Formula, Symmetry, System, Functional, Remark, Result
hexagonal BaLiAs, #187, -, LDA, -, E_f -0.98 eV per atom
YK2BiSeS3, Pm, -, r2SCAN, doubtful, hole effective mass (harmonic mean over directions) 0.657 m₀
tetragonal In3Ru, #136, +2.4% shear strain between [001] and [110], r2SCAN, -, strain-induced change in total energy 2.661 meV per atom; shearing stress 1.579 GPa
monoclinic Sc2Li2STe3, #5, -, MACE-MPA-0 (machine-learned potential), without LO-TO splitting, highest phonon wavenumber at q = 0 (without LO–TO splitting) 301 cm⁻¹